Simulation summary

CdBe7S5Se3 (P3m1)
functional: SevenNet-0 (machine-learned potential)
V/N: 17 Å³/atom

BiSbGeO5 (Cm)
functional: DFT-r2SCAN
conduction-band effective mass: 0.53 m0

ordered ScSe0.5Te0.5 (#194)
functional: DFT-r2SCAN
density of electronic states g(E) within roughly 0.2 eV on either side of the Fermi level: 0.580 states/eV per atom

PdAu (#156)
functional: HSEsol+SOC
V/N: 16 Å³/atom

AuLi2As (#194)
functional: DFT-HSE06
frequency of the lowest Γ-point optical mode (negative values denote imaginary frequencies): 18.03 cm⁻¹

BiSrBS4 (#12), +2.4% isotropic strain within the (100) plane
functional: DFT-PBEsol
frequency of the lowest Γ-point optical mode (negative values denote imaginary frequencies): -38.90 cm⁻¹
one-third of the trace of the high-frequency dielectric tensor: 7.477
polarization-averaged long-wavelength refractive index: 2.735

Sc2PN (P4/mmm)
functional: MS-PBEl
V/N: 16 Å³/atom

AgIrLa2 (#123)
functional: DFT-r2SCAN
remark: without LO-TO splitting
highest Γ-point phonon frequency: 147 cm⁻¹

ZrNbAlC (P63mc)
functional: r2SCAN-L
density of electronic states g(E) within roughly 0.2 eV on either side of the Fermi level: 0.342 states/eV per atom

Si4GeSn3 (Pmm2), at 1 GPa
functional: DFT (LDA)
density of electronic states g(E) within roughly 0.2 eV on either side of the Fermi level: 0.043 states/eV per atom

TaNaKRbSe4 (#82)
functional: revPBE0
remark: doubtful: it includes the strain energy of another functional's geometry
ΔE_mix vs. I-42m RbNa2TaSe4 and I-42m RbK2TaSe4: -2.266 meV per atom

Ba3SrTa2O9 (P-3m1), -1% biaxial strain in the (0001) plane
functional: DFT-r2SCAN
relative change in the (0001) interplanar spacing: 1.281 %

Al9Mo2Nb (#69)
functional: DFT-r2SCAN
formation energy per atom: -0.4 eV atom⁻¹

Co2CaO6 (#162), +2.25% uniaxial strain parallel to [11-20]
functional: DFT-r2SCAN
spin polarization around the Fermi energy: -100 %
largest on-site spin moment: 1.099 μB
uniaxial stress (tension positive): 3.754 GPa

ZnNa2SiS2Se2 (#42)
functional: DFT-PBEsol
V/N: 24 Å³/atom

Li2ZnBr4 (P-42m)
functional: SG4
one-third of the trace of the high-frequency dielectric tensor: 3.081
polarization-averaged long-wavelength refractive index: 1.755
refractive index difference n_e − n_o: 0.008

PdCu4La (#216), at the lattice parameters of LaPt4Pd
functional: DFT-r2SCAN
density of electronic states g(E) within roughly 0.2 eV on either side of the Fermi level: 0.727 states/eV per atom
free-carrier plasma energy averaged over all directions: 3.881 eV
ρ × λ (directional average): 13.68 10⁻¹⁶ Ω m²

Ga4SiO8 (#12)
functional: DFT-PBEsol
V/N: 11 Å³/atom

Cu3V (#221)
functional: DFT-PBEsol
total magnetic moment per atom: 0.7 μB/atom

Cs2ThBr3Cl2I (Fmm2)
functional: DFT-PBEsol
remark: doubtful: the cell and its end members may not have kept one structure
ΔE_mix vs. I4mm Cs2ThBr5I and I4mm Cs2ThCl5I: -0.141 meV per atom

AuCaBa2 (#38)
functional: DFT-PBEsol
density of electronic states g(E) within roughly 0.2 eV on either side of the Fermi level: 1.126 states/eV per atom
average Fermi velocity: 2.411 10⁵ m/s
arithmetic mean of the Voigt and Reuss shear moduli: 6.80 GPa
VRH Young's modulus: 17.96 GPa
free-carrier plasma energy averaged over all directions: 2.480 eV
ρ × λ (directional average): 22.73 10⁻¹⁶ Ω m²

ordered Ni5Sn0.5Si0.5 (#12)
functional: DFT-HSE06
remark: doubtful: the cell isn't fully relaxed
total magnetic moment per atom: 0.5 μB/atom

CdK2RbCsAs2 (#160)
functional: DFT-HSE06
calculated bandgap: 1.1 eV

KGeP (#156)
functional: DFT-PBEsol
remark: without LO-TO splitting
highest Γ-point phonon frequency: 349 cm⁻¹